Relaxed structures from a DFT study of F on O's site next to Sb on Ge's site in GeO2 (P42/mnm)

They can include metastable forms, forms that only their symmetry keeps from distorting, and reference structures, such as a clean host or a free molecule. Many lattices were held, and may come from another functional. Learned potentials proposed many of the starting structures, and made any amorphous part.

A supercell with the defect (1 F, 47 Ge, 95 O and 1 Sb atoms), relaxed in r2SCAN:
144
Lattice="0 8.8233 8.6103 8.8233 0 -8.6103 0 8.8233 -8.6103" pbc="T T T"
O 7.469 7.487 -14.345
Ge 8.726 8.921 -14.21
O 7.974 5.283 -12.922
Ge 6.62 6.627 -12.909
O 5.283 7.978 -12.915
O 7.926 9.721 -12.809
Ge 8.819 4.42 -11.486
O 7.466 7.479 -11.462
Ge 4.411 8.818 -11.48
O 5.741 10.183 -11.461
O 7.463 11.906 -11.461
O 5.263 12.383 -10.055
O 7.955 5.267 -10.044
Ge 6.612 6.615 -10.042
O 5.254 7.958 -10.032
O 3.543 9.674 -10.05
O 7.958 9.689 -10.02
Ge 6.602 11.044 -10.037
O 7.973 14.104 -10.05
O 7.498 3.031 -8.61
O 5.761 5.747 -8.612
O 3.007 7.497 -8.587
O 7.467 7.475 -8.611
Ge 4.405 8.837 -8.608
Ge 8.819 8.828 -8.604
O 5.748 10.184 -8.605
O 3.112 11.932 -8.611
O 7.463 11.899 -8.605
Ge 8.809 13.241 -8.608
O 5.715 14.535 -8.611
O 5.287 3.537 -7.173
O 3.61 5.213 -7.19
O 7.958 5.264 -7.181
Ge 2.336 6.487 -7.151
Ge 6.618 6.612 -7.182
O 5.259 7.961 -7.186
O 3.538 9.678 -7.167
O 7.959 9.688 -7.188
Ge 6.607 11.039 -7.171
Ge 2.229 11.082 -7.172
O 5.27 12.376 -7.156
O 7.968 14.109 -7.167
Ge 6.564 15.418 -7.171
Ge 6.616 2.207 -7.144
O 7.921 0.902 -7.023
F 1.001 7.821 -6.665
O 7.467 7.476 -5.76
O 5.726 1.372 -5.704
O 3.07 3.062 -5.744
O 7.451 3.097 -5.704
Ge 4.434 4.39 -5.719
Ge 8.816 4.419 -5.734
O 1.416 5.684 -5.727
O 5.761 5.753 -5.744
O 3.139 7.408 -5.727
Ge 4.417 8.821 -5.741
O 1.336 10.177 -5.735
O 5.756 10.173 -5.743
O 3.065 11.887 -5.727
O 7.474 11.89 -5.743
Ge 4.413 13.233 -5.738
O 5.759 14.582 -5.727
O 7.961 9.685 -4.359
Ge 6.587 2.236 -4.277
O 5.264 3.56 -4.287
O 3.559 5.265 -4.303
O 7.975 5.284 -4.301
Ge 2.2 6.624 -4.299
Ge 6.619 6.626 -4.318
O 5.273 7.973 -4.309
O 3.54 9.672 -4.312
Ge 2.196 11.026 -4.299
Ge 6.612 11.035 -4.31
O 0.845 12.364 -4.304
O 5.272 12.375 -4.307
O 3.564 14.083 -4.315
O 0.83 7.993 -4.25
O 3.076 3.075 -2.892
Ge 4.399 4.425 -2.865
O 5.748 5.748 -2.892
O 1.34 5.773 -2.874
O 3.05 7.483 -2.873
O 7.448 7.473 -2.89
Ge 4.404 8.827 -2.876
O 1.345 10.181 -2.852
O 5.756 10.172 -2.881
O 3.065 11.888 -2.871
O 7.474 11.89 -2.881
Ge 0.005 13.235 -2.87
Ge 4.415 13.232 -2.881
O 1.398 14.521 -2.9
O 5.759 14.581 -2.871
O 3.126 16.248 -2.9
Ge 0.001 8.822 -2.81
O 0.931 16.715 -1.72
Ge 2.245 2.264 -1.462
O 0.87 3.59 -1.453
Ge 6.56 6.579 -1.462
O 5.233 7.953 -1.453
O 7.972 9.674 -1.533
Ge 2.235 15.412 -1.472
O 3.545 5.279 -1.445
Ge 2.209 6.615 -1.434
O 0.858 7.965 -1.409
O 3.556 9.692 -1.434
Ge 2.208 11.035 -1.431
Ge 6.634 11.012 -1.444
O 0.865 12.393 -1.421
O 5.285 12.362 -1.449
O 3.569 14.078 -1.42
O 1.413 1.514 -0.028
Ge 0 4.409 -0.004
Ge 4.409 4.414 0.005
O 1.349 5.76 0
O 7.31 7.411 -0.027
O 3.064 7.474 0
Ge 4.414 8.823 -0.004
O 5.792 10.149 0
O 1.349 10.179 0
O 3.076 11.886 -0.002
Ge 4.457 13.189 -0.018
O 1.327 14.64 0.023
Sb 0.107 17.54 -0.032
O 0.858 3.573 1.447
Ge 2.212 6.611 1.431
O 0.858 7.965 1.418
O 5.25 7.965 1.447
O 3.559 9.689 1.429
Ge 2.211 11.029 1.428
O 0.862 12.387 1.424
O 3.552 5.272 1.451
Ge 0.001 8.822 2.828
O 1.348 10.18 2.85
O 1.35 5.757 2.863
O 3.066 7.474 2.864
Ge 4.405 8.831 2.877
Ge 0.002 13.229 2.869
O 0.862 7.961 4.234
Ge 2.214 6.609 4.288
O 3.539 9.672 4.31
Ge 2.197 11.028 4.292
O 0.85 12.374 4.302
Ge 0 8.823 5.635
O 1.35 10.199 5.72
